Cs₂RbCrF₆ (space group Fm3̄m) by r²SCAN -> isotropic Poisson ratio (VRH) 0.309, aggregate compressional wave velocity VP 3.727 km s⁻¹, isotropic aggregate VS 1.958 km s⁻¹, θD from the mean sound velocity 243.1 K
Ge₃SnSe₂Te₂ (space group P4mm), +0.8% uniaxial strain along [110] by HSE06 -> unit-cell edge length a 4.191 Å, unit-cell edge length c 12.04 Å, theoretical density 5.890 g/cm³, average nearest-neighbour interatomic distance 2.713 Å, minimum first-shell coordination distance d_min of Sn 2.965 Å, maximum distance from Sn to its first-shell neighbors 3.146 Å